DFT results

crystal; system; theory; remark; Co impurity moment [Bohr magnetons]
Co substitutionals on Si sites at the (101) TB in C54 TiSi2; 2.49 solute atoms per nm², with a the shortest axis and c the longest; DFT-PBEsol; the functionals differ on the solute's moment; 0.72
substitutional Co on the Ni site at the Σ7(321)[-111] symmetric tilt grain boundary in CsCl-type NiAl; 1.09 solute atoms per nm²; DFT-PBEsol; the functionals differ on the solute's moment; 0.00
Co_Al defect at the Σ9 (221)[1-10] symmetric tilt GB in CsCl-type RuAl; 3.75 solute atoms per nm²; DFT (LDA); -; 0.99